DFT results

HSE06 predicts that zirconium substituting for hafnium neighboring silicon substituting for hafnium (Zr$_{\mathrm{Hf}}$–Si$_{\mathrm{Hf}}$) in monoclinic hafnium(IV) oxide (space group No. 14) (charge +1, spin 1/2, about C1 symmetry, nucleus: Hf with 7 O at 2.02 to 2.27 Å, 2.15 Å from the atom with the most spin) has a net spin within the atom's Voronoi cell of -0.003 electrons and a d contribution to the site's PAW-sphere spin magnetisation of -0.004 electrons.
PBEsol on HSE06 geometries gives beryllium substituting for carbon (Be$_{\mathrm{C}}$) in 4H-carborundum (space group No. 186) (4H polytype, charge +3, spin 1/2, on the quasi-cubic site of C, about C1 symmetry, nucleus: Si with 3 C at 1.82 to 1.89 Å and 1 Be at 2.24 Å, 3.4 Å from the atom with the most spin) a net spin within the atom's Voronoi cell of 0.160 electrons.
DD-PBE0 on HSE06 geometries gives an interstitial chlorine atom neighboring substitutional selenium (Cl$_{\mathrm{i}}$–Se$_{\mathrm{Si}}$) in Si (elemental silicon) (charge 0, spin 1/2, about Cs symmetry, nucleus: Si with 1 Cl at 2.06 Å and 3 Si at 2.32 to 2.33 Å, 4.76 Å from the atom with the most spin) (remark: probably depends on the cell's size; sensitive to the k-mesh) a net spin within the atom's Voronoi cell of 0.016 electrons.
DD-PBE0 on HSE06 geometries predicts that Y on Zr's site in HfZrO4 (space group Pc) (polar orthorhombic phase, Hf and Zr in alternate (001) planes, charge 0, spin 1/2, about C1 symmetry, nucleus: Hf with 7 O at 2.03 to 2.28 Å, 4.53 Å from the atom with the most spin) (remark: a lower, rearranged state exists) has a net spin within the atom's Voronoi cell of 0.001 electrons.